Simulation summary

Crystal, Space group, System, Theory, Remark, Result
GaCsSe₂, #15, "(100) face, d_slab = 10.5 Å", vdW-DF3-opt2, doubtful: it includes the strain energy of another functional's geometry, surface energy 0.3 J m-2
ZnPd₃La₂Ge₄, #21, "germanium-site copper (site 2 of 3), substitution level 1/12", DFT-r2SCAN, -, substitutional energy 0.8 eV
BaSrPtGe, R3m, "(11-20) surface, 4.4 Å film", DFT-PBEsol, doubtful, density of electronic states g(E) within roughly 0.2 eV on either side of the Fermi level 1.070 states/eV per atom
Sn₂Pd₄Ca, #140, "palladium-site cadmium, substitution level 1/16", HISS, -, density of electronic states g(E) within roughly 0.4 eV on either side of the Fermi level 0.312 states/eV per atom
Mo₃W, #123, "neutral antisite tungsten on the molybdenum sublattice (next to 8 Mo), 32-atom supercell, Mo-rich conditions", DFT-PBEsol, -, defect formation enthalpy ΔHf 0.0 eV
GaInSSe, -, "gallium-site silicon in a sheet, substitution level 1/9", SOGGA, doubtful, net magnetic moment of the simulation cell (spin only) 0.500 μ_B; largest local magnetic moment (spin contribution) 0.025 μ_B
W4Mo4SeSTe14, P1, -, r²SCAN+rVV10, -, formation energy from the elements -0.3 eV atom⁻¹
Ga₄PSb₃, #215, -, DFT-r2SCAN, -, Vickers hardness HV from an empirical formula 5.766 GPa; isotropic aggregate VP 4.575 km s⁻¹; transverse sound velocity vt of the polycrystalline aggregate 2.687 km s⁻¹; θD^el 297.4 K
CsGeBiBr₆, #149, -, DFT-PBEsol, -, unit-cell parameter a 7.251 Å; cell parameter along the c axis 8.042 Å; density 4.054 g/cm³; average nearest-neighbor distance ⟨dNN⟩ 2.890 Å; smallest interatomic separation 2.794 Å
Ti2Cr2CN3, R-3m, "neutral C-on-N antisite (next to 6 Ti), 32-atom cell, from the pure elements", DFT-HSE06, doubtful: it includes the strain energy of another functional's geometry, defect formation enthalpy ΔHf 1.4 eV
PdSnSe4, C2/m, "sheet, 1 layer", PET-MAD-S 1.6 (machine-learned potential), doubtful: it includes the strain energy of another functional's geometry, formation energy from the elements -0.3 eV atom⁻¹
ZnLaAs₂, #129, -, DFT-r2SCAN, doubtful, density of electronic states g(E) within roughly 0.2 eV on either side of the Fermi level 0.303 states/eV per atom
HgCdS₂, #123, -, DFT-r2SCAN, -, optical reflectance for 589 nm light 30.24 %; 589 nm refractive index 3.421; 193 nm refractive index 1.325; optical constant k at λ = 193 nm 1.675
SnRh₆W, #123, "tungsten-site tantalum, substitution level 1/4", r²SCAN+D3(BJ), -, density of electronic states g(E) within roughly 0.4 eV on either side of the Fermi level 0.632 states/eV per atom
AlPtTi, #194, "aluminum-site germanium, substitution level 1/12", DFT-HSE06, -, density of electronic states g(E) within roughly 0.4 eV on either side of the Fermi level 0.489 states/eV per atom
Al₂Cu₂Ag₃, #160, -, DFT-r2SCAN, -, unit-cell parameter a 2.832 Å; cell parameter along the c axis 45.83 Å
GaPdCaSr, #38, -, PET-OMat-S (machine-learned potential), -, minimum optical phonon frequency ω_min at the Γ point (imaginary modes negative) 77.95 cm^-1
rhombohedral Al4C3, R-3m, "Rh substituting for Al (4-fold site), 1 in 28", DFT (LDA), doubtful: it includes the strain energy of another functional's geometry, substitutional energy 3.8 eV
Mg5HfAu6, C2/m, "(100) surface, 13.9 Å film", DFT-r2SCAN, -, average nearest-neighbor distance ⟨dNN⟩ 2.811 Å; film thickness measured between the outermost atomic centers 11.73 Å; smallest interatomic separation 2.771 Å
Al6AsP5, R3, -, PET-MAD-S 1.6+D3(BJ) (machine-learned potential), -, θD^el 511.2 K
Bi₃Sb₅O₄S₈, #44, -, MACE-MPA-0+D3(BJ) (machine-learned potential), -, Γ-point frequency of the computational cell's topmost phonon branch 491.0 cm^-1; ΔH_mix relative to Bi₂OS₂ (P4/nmm) and Sb₂OS₂ (P4/nmm) -11.78 meV atom⁻¹
Au8CuIn2, Immm, -, PET-MAD-S 1.6 (machine-learned potential), -, volume 19 Å³ per atom
Al₃GaSb₄, #38, "neutral native antimony interstitial, vs. pure elements, 32 atoms/cell", PET-OMAD-S (machine-learned potential), -, defect formation enthalpy ΔHf 2.3 eV
NiBa₃Sb₂O₉, #164, "antimony-site tin, substitution level 1/4", DFT-HSE06, -, calculated max. energy gap near EF 1.336 eV; calculated occupied-unoccupied gap 0.000 eV; net magnetic moment of the simulation cell (spin only) 3 μ_B; largest local magnetic moment (spin contribution) 1.753 μ_B
AlNi₂Ti, #194, "neutral antisite titanium on the nickel sublattice, vs. pure elements, 32 atoms/cell", r²SCAN+rVV10, -, defect formation enthalpy ΔHf 2.1 eV
Co₃Rh, #123, -, N12, -, volume 11 Å³ per atom
Al₄InP₃Sb₂, #8, "phosphorus-site carbon (site 3 of 3), substitution level 1/9", DFT-PBEsol, -, substitutional energy 1.9 eV
Al₂ScYN₄, #160, "yttrium-site zirconium, substitution level 1/4", r²SCAN+rVV10, -, substitutional energy -0.6 eV
VMnSe₃, #6, -, DFT-HSE06, -, largest local magnetic moment (spin contribution) 4.028 μ_B
SnGe₃, #160, "neutral germanium monovacancy (site 3 of 6), 32 atoms/cell", DFT-r2SCAN, -, density of electronic states g(E) within roughly 0.4 eV on either side of the Fermi level 0.133 states/eV per atom
InGaSbAs, #1, -, SCAN, -, optical reflectance for 589 nm light 42.20 %; 589 nm refractive index 4.125; optical constant k at λ = 589 nm 1.510; 193 nm refractive index 0.936; optical constant k at λ = 193 nm 2.356
SnAg₂BaS₂Se₂, #5, "selenium-site tellurium, substitution level 1/8", PBE0, -, calculated max. energy gap near EF 1.842 eV; calculated occupied-unoccupied gap 1.842 eV